- tantalum rhenium cobalt germanide (TaReCoGe) (space group F-43m, #216): DFT (r2SCAN) G 61 GPa, E 168 GPa
- gold aluminum telluride (AuAlTe2) (space group I-42d, #122): r2SCAN+rVV10 G 20 GPa, E 54 GPa
- cesium manganese fluoride (CsMnF4) (space group P4/n, #85): r2SCAN+U G 20 GPa, E 51 GPa
- NpNi (space group Fd-3m): DFT (r2SCAN) G 112.5 GPa, E 267 GPa
- intermetallic ScZrAl4 (space group F-43m, #216): DFT (r2SCAN) G 95 GPa, E 221 GPa
- thallium lead bromide (Tl2PbBr4) (space group Cc, #9): r2SCAN+rVV10 G 8 GPa, E 22 GPa
- cesium silver oxide (CsAgO) (space group I4/mmm, #139): r2SCAN+rVV10 G 10 GPa, E 26 GPa
- barium palladium fluoride (BaPdF4) (space group I4/mcm, #140): DFT (r2SCAN) G 14 GPa, E 38 GPa